DFT results

Crystal  Symmetry  Functional  Result
Ba3RhN3 (barium rhodium nitride)  P6_3/m  r2SCAN meta-GGA  EFG Vzz (Ba) 16.0 ×10²¹ V/m²; quadrupole asymmetry parameter for barium 0.07; magnitude of CQ(Ba) 91.1 MHz; highest zero-field quadrupole resonance frequency of the Ba nuclei 45.6 MHz; EFG Vzz (Rh) -12.2 ×10²¹ V/m²; quadrupole asymmetry parameter for rhodium 0.00
Al2InRh2NiHf3  Amm2  r2SCAN meta-GGA  EFG Vzz (Ni) 3.76 ×10²¹ V/m²; quadrupole asymmetry parameter for nickel 0.12; magnitude of CQ(Ni) 14.7 MHz; highest zero-field quadrupole resonance frequency of the Ni nuclei 7.38 MHz; EFG Vzz (Rh) 16.0 ×10²¹ V/m²; quadrupole asymmetry parameter for rhodium 0.39
intermetallic YNi2CuGa4  R-3m  r2SCAN meta-GGA  EFG Vzz (Y) 1.60 ×10²¹ V/m²; quadrupole asymmetry parameter for yttrium 0.00; EFG Vzz (Ni) 0.44 ×10²¹ V/m²; quadrupole asymmetry parameter for nickel 0.00; magnitude of CQ(Ni) 1.72 MHz; highest zero-field quadrupole resonance frequency of the Ni nuclei 0.862 MHz
SrCu2GaAl2  Cmcm  r2SCAN meta-GGA  EFG Vzz (Al) 2.37 ×10²¹ V/m²; quadrupole asymmetry parameter for aluminum 0.68; magnitude of CQ(Al) 8.40 MHz; highest zero-field quadrupole resonance frequency of the Al nuclei 2.34 MHz
Yb2Cs2SbP  P4mm  r²SCAN+rVV10  EFG Vzz (Sb) 7.00 ×10²¹ V/m²; quadrupole asymmetry parameter for antimony 0.00; magnitude of CQ(Sb) 91.9 MHz; highest zero-field quadrupole resonance frequency of the Sb nuclei 27.6 MHz; EFG Vzz (P) 1.26 ×10²¹ V/m²; quadrupole asymmetry parameter for phosphorus 0.00
intermetallic Y2PtCu  P2_1/m  r2SCAN meta-GGA  EFG Vzz (Cu) -3.94 ×10²¹ V/m²; quadrupole asymmetry parameter for copper 0.60; magnitude of CQ(Cu) 21.0 MHz; highest zero-field quadrupole resonance frequency of the Cu nuclei 11.1 MHz
CsLiRuF6 (cesium lithium ruthenium fluoride)  P312  r2SCAN meta-GGA  EFG Vzz (F) 13.0 ×10²¹ V/m²; quadrupole asymmetry parameter for fluorine 0.25
C22H18Cu4I4N4S2  P-1  r²SCAN+rVV10  EFG Vzz (S) -18.3 ×10²¹ V/m²; quadrupole asymmetry parameter for sulfur 0.90; magnitude of CQ(S) 30.7 MHz; highest zero-field quadrupole resonance frequency of the S nuclei 17.3 MHz
intermetallic Fe2NiGa  I4/mmm  r2SCAN meta-GGA  EFG Vzz (Fe) 4.41 ×10²¹ V/m²; quadrupole asymmetry parameter for iron 0.00; EFG Vzz (Ni) -1.83 ×10²¹ V/m²; quadrupole asymmetry parameter for nickel 0.00; magnitude of CQ(Ni) 7.17 MHz; highest zero-field quadrupole resonance frequency of the Ni nuclei 3.58 MHz
Ba5La3S8  R-3m  r²SCAN+rVV10  EFG Vzz (La) 2.66 ×10²¹ V/m²; quadrupole asymmetry parameter for lanthanum 0.78; magnitude of CQ(La) 13.2 MHz; highest zero-field quadrupole resonance frequency of the La nuclei 2.65 MHz
intermetallic LaYPtZn  Amm2  r2SCAN meta-GGA  EFG Vzz (Zn) 4.54 ×10²¹ V/m²; quadrupole asymmetry parameter for zinc 0.23; magnitude of CQ(Zn) 13.4 MHz; highest zero-field quadrupole resonance frequency of the Zn nuclei 3.97 MHz
Ca2AlRhO6 (calcium aluminum rhodium oxide)  C2/m  r2SCAN meta-GGA  EFG Vzz (Ca) -2.32 ×10²¹ V/m²; quadrupole asymmetry parameter for calcium 0.43; magnitude of CQ(Ca) 2.29 MHz; highest zero-field quadrupole resonance frequency of the Ca nuclei 0.482 MHz; EFG Vzz (Al) 0.21 ×10²¹ V/m²; quadrupole asymmetry parameter for aluminum 0.88
intermetallic YAu4Sn  P6/mmm  r2SCAN meta-GGA  EFG Vzz (Y) -2.07 ×10²¹ V/m²; quadrupole asymmetry parameter for yttrium 0.00; EFG Vzz (Sn) -23.6 ×10²¹ V/m²; quadrupole asymmetry parameter for tin 0.00
Ca4Te3S  P2/c  r²SCAN+rVV10  EFG Vzz (S) -0.71 ×10²¹ V/m²; quadrupole asymmetry parameter for sulfur 0.75; magnitude of CQ(S) 1.19 MHz; highest zero-field quadrupole resonance frequency of the S nuclei 0.650 MHz
Ta2CTeS  P3m1  r²SCAN+rVV10  EFG Vzz (C) 0.04 ×10²¹ V/m²; quadrupole asymmetry parameter for carbon 0.00; EFG Vzz (Te) -15.9 ×10²¹ V/m²; quadrupole asymmetry parameter for tellurium 0.00; EFG Vzz (S) -1.81 ×10²¹ V/m²; quadrupole asymmetry parameter for sulfur 0.00
CuO (copper oxide)  I4/m  r²SCAN+U  EFG Vzz (Cu) -9.69 ×10²¹ V/m²; quadrupole asymmetry parameter for copper 0.16; magnitude of CQ(Cu) 51.5 MHz; highest zero-field quadrupole resonance frequency of the Cu nuclei 25.9 MHz; EFG Vzz (O) 2.36 ×10²¹ V/m²; quadrupole asymmetry parameter for oxygen 0.26
intermetallic BaSrPtGa  R3m  r²SCAN+rVV10  EFG Vzz (Ba) -6.71 ×10²¹ V/m²; quadrupole asymmetry parameter for barium 0.00; magnitude of CQ(Ba) 38.3 MHz; highest zero-field quadrupole resonance frequency of the Ba nuclei 19.1 MHz; EFG Vzz (Sr) -0.42 ×10²¹ V/m²; quadrupole asymmetry parameter for strontium 0.00
intermetallic Pt5InGa  P4/mmm  r2SCAN meta-GGA  EFG Vzz (In) -0.70 ×10²¹ V/m²; quadrupole asymmetry parameter for indium 0.00; magnitude of CQ(In) 13.1 MHz; highest zero-field quadrupole resonance frequency of the In nuclei 2.18 MHz; EFG Vzz (Ga) -0.59 ×10²¹ V/m²; quadrupole asymmetry parameter for gallium 0.00
C12H9ClN4O3  Cc  r²SCAN+rVV10  EFG Vzz (Cl) 35.0 ×10²¹ V/m²; quadrupole asymmetry parameter for chlorine 0.16; magnitude of CQ(Cl) 69.2 MHz; highest zero-field quadrupole resonance frequency of the Cl nuclei 34.7 MHz
Ba2ZnB6O12  P-1  r2SCAN meta-GGA  EFG Vzz (Zn) 9.76 ×10²¹ V/m²; quadrupole asymmetry parameter for zinc 0.38; magnitude of CQ(Zn) 28.8 MHz; highest zero-field quadrupole resonance frequency of the Zn nuclei 8.41 MHz
RbTlPdBr4 (rubidium thallium palladium bromide)  Pmmm  r²SCAN+rVV10  EFG Vzz (Br) 35.0 ×10²¹ V/m²; quadrupole asymmetry parameter for bromine 0.12; magnitude of CQ(Br) 261 MHz; highest zero-field quadrupole resonance frequency of the Br nuclei 131 MHz
NpCrOS2  C2/m  r2SCAN meta-GGA  EFG Vzz (O) 3.47 ×10²¹ V/m²; quadrupole asymmetry parameter for oxygen 0.41; magnitude of CQ(O) 2.15 MHz; highest zero-field quadrupole resonance frequency of the O nuclei 0.625 MHz
RuDyAsO  P4/nmm  r2SCAN meta-GGA  EFG Vzz (Ru) 4.90 ×10²¹ V/m²; quadrupole asymmetry parameter for ruthenium 0.00; magnitude of CQ(Ru) 54.5 MHz; highest zero-field quadrupole resonance frequency of the Ru nuclei 16.3 MHz; EFG Vzz (As) -6.52 ×10²¹ V/m²; quadrupole asymmetry parameter for arsenic 0.00
TaCuSn2  P4/nmm  r2SCAN meta-GGA  EFG Vzz (Ta) -15.4 ×10²¹ V/m²; quadrupole asymmetry parameter for tantalum 0.00; magnitude of CQ(Ta) 1181 MHz; highest zero-field quadrupole resonance frequency of the Ta nuclei 253 MHz; EFG Vzz (Cu) 0.56 ×10²¹ V/m²; quadrupole asymmetry parameter for copper 0.00